Calculated properties

yttrium nickel platinum oxide (Y2NiPtO6) (P2_1/c, no. 14) by r2SCAN+U => ratio of bulk modulus to shear modulus 2.64, longitudinal wave speed c_L 6.11 km s⁻¹, transverse elastic wave velocity v_t 3.07 km s⁻¹, average acoustic velocity 3.44 km s⁻¹, T_D 454 K, minimum lattice thermal conductivity 1.3 W/m-K
TiCoPtGa (F-43m) by r²SCAN (remark: metallic, and in good metals electrons carry most of the heat) => ratio of bulk modulus to shear modulus 2.61, longitudinal wave speed c_L 5.10 km s⁻¹, transverse elastic wave velocity v_t 2.57 km s⁻¹, average acoustic velocity 2.88 km s⁻¹, T_D 356 K, minimum lattice thermal conductivity 0.98 W/m-K
K2Co(SeO4)2·2H2O (P-1, no. 2) by r2SCAN+U => ratio of bulk modulus to shear modulus 1.94, longitudinal wave speed c_L 4.24 km s⁻¹, transverse elastic wave velocity v_t 2.34 km s⁻¹, average acoustic velocity 2.61 km s⁻¹, T_D 334 K, minimum lattice thermal conductivity 0.92 W/m-K
NdPtSi (I41md) by r²SCAN (remark: metallic, and in good metals electrons carry most of the heat) => ratio of bulk modulus to shear modulus 2.90, longitudinal wave speed c_L 4.35 km s⁻¹, transverse elastic wave velocity v_t 2.11 km s⁻¹, average acoustic velocity 2.37 km s⁻¹, T_D 255 K, minimum lattice thermal conductivity 0.62 W/m-K
BaMg6Sn2 (P4/mmm) by r²SCAN (remark: metallic, and in good metals electrons carry most of the heat) => ratio of bulk modulus to shear modulus 1.55, longitudinal wave speed c_L 4.53 km s⁻¹, transverse elastic wave velocity v_t 2.67 km s⁻¹, average acoustic velocity 2.95 km s⁻¹, T_D 295 K, minimum lattice thermal conductivity 0.62 W/m-K
Ag2GeF6 (P21/c) by r²SCAN => ratio of bulk modulus to shear modulus 2.48, longitudinal wave speed c_L 1.75 km s⁻¹, transverse elastic wave velocity v_t 0.90 km s⁻¹, average acoustic velocity 1.00 km s⁻¹, T_D 123 K, minimum lattice thermal conductivity 0.34 W/m-K
Ba2Pd6SnSb (C2/m) by r²SCAN (remark: metallic, and in good metals electrons carry most of the heat) => ratio of bulk modulus to shear modulus 2.53, longitudinal wave speed c_L 3.60 km s⁻¹, transverse elastic wave velocity v_t 1.83 km s⁻¹, average acoustic velocity 2.05 km s⁻¹, T_D 212 K, minimum lattice thermal conductivity 0.49 W/m-K
Zr2AgSn intermetallic (P4/mmm, no. 123) by r²SCAN (remark: metallic, and in good metals electrons carry most of the heat) => ratio of bulk modulus to shear modulus 3.20, longitudinal wave speed c_L 4.37 km s⁻¹, transverse elastic wave velocity v_t 2.05 km s⁻¹, average acoustic velocity 2.31 km s⁻¹, T_D 249 K, minimum lattice thermal conductivity 0.62 W/m-K
bismuth manganese tin oxide (BiMn2SnO6) (P1, no. 1) by r2SCAN+U => ratio of bulk modulus to shear modulus 2.55, longitudinal wave speed c_L 5.37 km s⁻¹, transverse elastic wave velocity v_t 2.72 km s⁻¹, average acoustic velocity 3.05 km s⁻¹, T_D 390 K, minimum lattice thermal conductivity 1.1 W/m-K
CaAuZn2 intermetallic (Cmcm, no. 63) by r²SCAN (remark: metallic, and in good metals electrons carry most of the heat) => ratio of bulk modulus to shear modulus 3.02, longitudinal wave speed c_L 3.59 km s⁻¹, transverse elastic wave velocity v_t 1.72 km s⁻¹, average acoustic velocity 1.94 km s⁻¹, T_D 214 K, minimum lattice thermal conductivity 0.54 W/m-K
Ga2GeTe (I-42d, no. 122) by r2SCAN+rVV10 => ratio of bulk modulus to shear modulus 1.64, longitudinal wave speed c_L 4.32 km s⁻¹, transverse elastic wave velocity v_t 2.50 km s⁻¹, average acoustic velocity 2.78 km s⁻¹, T_D 279 K, minimum lattice thermal conductivity 0.59 W/m-K
Zr6Co23 intermetallic (Fm-3m, no. 225) by r²SCAN (remark: metallic, and in good metals electrons carry most of the heat) => ratio of bulk modulus to shear modulus 1.97, longitudinal wave speed c_L 5.90 km s⁻¹, transverse elastic wave velocity v_t 3.25 km s⁻¹, average acoustic velocity 3.62 km s⁻¹, T_D 457 K, minimum lattice thermal conductivity 1.2 W/m-K
barium rhodium zirconium oxide (Ba2RhZrO6) (Fm-3m, no. 225) by r²SCAN (remark: metallic, and in good metals electrons carry most of the heat) => ratio of bulk modulus to shear modulus 1.83, longitudinal wave speed c_L 6.57 km s⁻¹, transverse elastic wave velocity v_t 3.69 km s⁻¹, average acoustic velocity 4.11 km s⁻¹, T_D 511 K, minimum lattice thermal conductivity 1.4 W/m-K
yttrium aluminum silicide (Y2AlSi) (Amm2, no. 38) by r²SCAN (remark: metallic, and in good metals electrons carry most of the heat) => ratio of bulk modulus to shear modulus 1.38, longitudinal wave speed c_L 6.13 km s⁻¹, transverse elastic wave velocity v_t 3.72 km s⁻¹, average acoustic velocity 4.11 km s⁻¹, T_D 427 K, minimum lattice thermal conductivity 0.92 W/m-K
TbMgSn intermetallic (I4/mmm, no. 139) by r²SCAN (remark: metallic, and in good metals electrons carry most of the heat) => ratio of bulk modulus to shear modulus 1.45, longitudinal wave speed c_L 4.27 km s⁻¹, transverse elastic wave velocity v_t 2.56 km s⁻¹, average acoustic velocity 2.83 km s⁻¹, T_D 286 K, minimum lattice thermal conductivity 0.60 W/m-K
NiPd4 intermetallic (R-3m, no. 166) by r²SCAN (remark: metallic, and in good metals electrons carry most of the heat) => ratio of bulk modulus to shear modulus 2.68, longitudinal wave speed c_L 4.93 km s⁻¹, transverse elastic wave velocity v_t 2.46 km s⁻¹, average acoustic velocity 2.76 km s⁻¹, T_D 339 K, minimum lattice thermal conductivity 0.93 W/m-K
V8Al intermetallic (I4/mmm, no. 139) by r²SCAN (remark: metallic, and in good metals electrons carry most of the heat) => ratio of bulk modulus to shear modulus 2.60, longitudinal wave speed c_L 6.03 km s⁻¹, transverse elastic wave velocity v_t 3.04 km s⁻¹, average acoustic velocity 3.41 km s⁻¹, T_D 424 K, minimum lattice thermal conductivity 1.2 W/m-K
Ca2BiSbO6 (R-3, no. 148) by r²SCAN => ratio of bulk modulus to shear modulus 2.10, longitudinal wave speed c_L 5.98 km s⁻¹, transverse elastic wave velocity v_t 3.23 km s⁻¹, average acoustic velocity 3.60 km s⁻¹, T_D 444 K, minimum lattice thermal conductivity 1.2 W/m-K
strontium zinc aluminum silicide (Sr4Zn2AlSi5) (P-6m2, no. 187) by r²SCAN (remark: metallic, and in good metals electrons carry most of the heat) => ratio of bulk modulus to shear modulus 1.44, longitudinal wave speed c_L 5.29 km s⁻¹, transverse elastic wave velocity v_t 3.18 km s⁻¹, average acoustic velocity 3.51 km s⁻¹, T_D 363 K, minimum lattice thermal conductivity 0.78 W/m-K
ordered Ta0.25Nb0.75Cr2 (P3m1, no. 156) by r²SCAN (remark: metallic, and in good metals electrons carry most of the heat) => ratio of bulk modulus to shear modulus 3.33, longitudinal wave speed c_L 6.27 km s⁻¹, transverse elastic wave velocity v_t 2.90 km s⁻¹, average acoustic velocity 3.27 km s⁻¹, T_D 406 K, minimum lattice thermal conductivity 1.2 W/m-K
Fe4CoAl2 intermetallic (R-3m, no. 166) by r²SCAN (remark: metallic, and in good metals electrons carry most of the heat) => ratio of bulk modulus to shear modulus 1.96, longitudinal wave speed c_L 6.28 km s⁻¹, transverse elastic wave velocity v_t 3.46 km s⁻¹, average acoustic velocity 3.86 km s⁻¹, T_D 502 K, minimum lattice thermal conductivity 1.4 W/m-K
Y6Ge2AsTe3 (C2/m, no. 12) by r2SCAN+rVV10 (remark: metallic, and in good metals electrons carry most of the heat) => ratio of bulk modulus to shear modulus 1.50, longitudinal wave speed c_L 4.77 km s⁻¹, transverse elastic wave velocity v_t 2.84 km s⁻¹, average acoustic velocity 3.14 km s⁻¹, T_D 311 K, minimum lattice thermal conductivity 0.64 W/m-K
bismuth hafnium niobium oxide (Bi3HfNbO9) (P2_1, no. 4) by r²SCAN => ratio of bulk modulus to shear modulus 1.28, longitudinal wave speed c_L 4.07 km s⁻¹, transverse elastic wave velocity v_t 2.51 km s⁻¹, average acoustic velocity 2.77 km s⁻¹, T_D 341 K, minimum lattice thermal conductivity 0.86 W/m-K
GdMg3 intermetallic (Fm-3m, no. 225) by r²SCAN (remark: metallic, and in good metals electrons carry most of the heat) => ratio of bulk modulus to shear modulus 1.42, longitudinal wave speed c_L 4.54 km s⁻¹, transverse elastic wave velocity v_t 2.74 km s⁻¹, average acoustic velocity 3.03 km s⁻¹, T_D 310 K, minimum lattice thermal conductivity 0.66 W/m-K